The reaction O-H* + HfCpCl3 → O-Hf(C5H5)Cl2* + HCl (HfCpCl3 = trichloro(cyclopentadienyl)hafnium) at a full inhibitor layer of acetic acid (bound by AcOH + OH* → C2H3O2* + H2O; 3.4 per nm²), less one molecule per cell, on amorphous SiO2 with 4.1 OH per 100 Å² of surface (surface cell area 1.45 nm²) was studied in ωB97M-V//r²SCAN+rVV10 (remark: not checked against measurements; one patch of a glass that a learned potential made; the slab has a lower form), where its transition-state energy (relative to the separated reactants) equals -0.36 eV, its activation barrier (from the adsorbed state) equals 0.67 eV, its shift of the transition-state energy by the inhibitor (inhibited less uninhibited surface, each at its best site) equals -0.01 eV, its reaction energy (from the separated reactants to the adsorbed products) equals -0.52 eV and its reaction energy (from the separated reactants to the separated products) equals -0.22 eV.
Within r²SCAN ΔSCF, C on Al's site next to a vacancy of O in alpha-Al2O3 [R-3c] (charge +1, atom: Al with 5 O at 1.81 to 1.94 Å, 2.0 Å from the defect) (remark: such values missed their lab check, which had only other elements) is found to have a core-level Al 2p binding-energy shift (relative to the perfect crystal) of 0.77 eV, an initial-state part of the Al 2p shift (relative to the perfect crystal) of 0.89 eV and a final-state (screening) part of the Al 2p shift (relative to the perfect crystal) of -0.12 eV.
Within DD-PBE0 on HSE06 geometries, a nearest-neighbor Sn_Si–N_Si pair in Si (charge 0, spin 1/2, about C3v symmetry, nucleus: Si with 4 Si at 2.35 to 2.36 Å, 7.78 Å from the atom with the most spin, mean of 3 alike) is found to have a net spin on the atom (in its Voronoi cell) of 0.007 electrons.
Within HSE06 on r²SCAN geometries, an O atom (bonded to 3 In and 1 Zn at 2.04 to 2.23 Å) in amorphous indium zinc oxide with an atomic In:Zn ratio of 1:1 (quenched, defect-free, sample ID 3) (remark: such values missed their lab check; a learned potential made the glass) is found to have a quadrupole coupling C_Q of ¹⁷O of 2.46 MHz.
Within harmonic transition-state theory on rev-vdW-DF2, the elementary step Sc(CH3)Cl2* + H* → ScCl2* + CH4* on Al/Sc-terminated Al3Sc(111) (remark: this method missed its lab check on barriers; the saddle is only one stage's, and another may be higher; DFT didn't follow the whole path) is found to have a log10 of the forward rate constant in s⁻¹ (200 °C, per site at unit coverages) of 5.0, a log10 of the forward rate constant in s⁻¹ (300 °C, per site at unit coverages) of 6.5, a log10 of the forward rate constant in s⁻¹ (400 °C, per site at unit coverages) of 7.5 and a log10 of the backward rate constant in s⁻¹ (300 °C, per site at unit coverages) of 6.0.
the EI fragmentation SbO(OH) + e⁻ → [OH]⁺ + SbO + 2e⁻ (gas phase) was studied in B2GP-PLYP-D3(BJ)//ωB97X-D3(BJ) (remark: not checked against measurements), where its thermochemical threshold energy at 0 K equals 16.55 eV.
Within HSE06, a nearest-neighbor C_N–B_Si pair in beta-Si3N4 [#176] (minimum-energy configuration at every charge state) (remark: the supercell may bias an open shell's anisotropy; not checked against measurements) is found to have a change in formation energy at a hydrostatic volume change of -1.5% (charge +1, Fermi level at the valence band top) of -64 meV, a change in formation energy at a hydrostatic volume change of +1.5% (charge +1, Fermi level at the valence band top) of 50 meV, a change in formation energy at -2% biaxial strain in the (001) plane (charge +1, Fermi level at the valence band top) of 327 meV, a change in formation energy at +2% biaxial strain in the (001) plane (charge +1, Fermi level at the valence band top) of -492 meV, a change in formation energy at -1% strain under uniaxial stress along [100] in the most favourable orientation (charge +1, Fermi level at the valence band top) of 22 meV and a change in formation energy at +1% strain under uniaxial stress along [100] in the most favourable orientation (charge +1, Fermi level at the valence band top) of -88 meV.
Within r²SCAN, a Ga atom (bonded to 5 O; 2.38 Å from the defect) at interstitial H (charge -1; as a hydroxyl; nearest metals Zn at 2.3 Å, Ga at 2.4 Å, Zn at 2.7 Å, In at 2.8 Å and Ga at 2.8 Å) in a-InGaZnO (In:Ga:Zn = 3:1:2) (remark: not checked against measurements; a learned potential made the glass; it may ionize in a larger cell; metals trap two of the electrons, and in HSE06 such forms are almost never as stable as charge +1; includes a lasting rearrangement of the glass; without the cell's charged background, about 0.2 eV higher per unit of positive charge; with the core hole its sign may differ) is found to have an initial-state Ga 1s binding-energy shift (relative to its element's mean in the defect-free film) of -0.23 eV and an initial-state Ga 1s binding-energy shift (relative to the same atom without the defect) of 0.13 eV.
the third transition state in the aqueous cleavage of the Si-O bond of Si(OSiH3)(OH)F-OSiH3 (a cluster model of SiO2) by acid hydrolysis with H3O⁺ (3 further explicit waters, etchant at 1 mol/L, associative path; at this point: Si-O breaks) was studied in ωB97M-V/SMD//B3LYP-D4, where its Si-O Wiberg bond order (bond to the leaving group) equals 0.21, its intrinsic atomic orbital charge on the central Si equals 1.96 e and its intrinsic atomic orbital charge on the leaving O equals -0.86 e.
The point defect Co_Zn in Te1 Zn1 was studied in DD-RSH-CAM (remark: spin-orbit coupling matters here, and is left out; less sure for a partly filled d or f shell; a charge may not be stable; this method missed its lab check), where its transition level above valence band (0/-1) equals 2.79 eV and its transition level below conduction band (0/-1) equals 0.02 eV.
A Ga atom (bonded to 4 O; to 5 O without the defect; 2.06 Å from the defect) at an O vacancy (charge +2; the missing O was bonded to 1 In, 1 Ga and 2 Zn; nearest metals Zn at 1.9 Å, Ga at 2.1 Å, Zn at 2.5 Å, In at 3.0 Å and Ga at 3.1 Å) in amorphous-phase InGaZnO4 was studied in r²SCAN (remark: not checked against measurements; a learned potential made the glass; without the cell's charged background, about 0.2 eV higher per unit of positive charge; with the core hole its sign may differ), where its initial-state Ga 1s binding-energy shift (relative to its element's mean in the defect-free film) equals 0.18 eV and its initial-state Ga 1s binding-energy shift (relative to the same atom without the defect) equals 0.28 eV.
Within LAK with a full core hole on r²SCAN geometries, an O atom (of a hydroxyl; neighbours In at 2.16 Å (which has 6 O), Zn at 2.16 Å (5 O), Zn at 2.18 Å (5 O); H at 0.966 Å; 0.97 Å from the defect) at interstitial H (charge +1; as a hydroxyl; nearest metals Zn at 2.6 Å, Zn at 2.6 Å, In at 2.6 Å, Zn at 2.8 Å and Zn at 2.8 Å) in a-InGaZnO (In:Ga:Zn = 5:1:6) (spectral broadening 1 eV, measured ZnO peak used as the energy calibration standard) (remark: not checked against measurements; a learned potential made the glass; includes a lasting rearrangement of the glass) is found to have a peak cross-section of the O K-edge absorption (1st of 2 peaks) of 1.08 Mb and a peak cross-section of the O K-edge absorption (2nd of 2 peaks) of 0.86 Mb.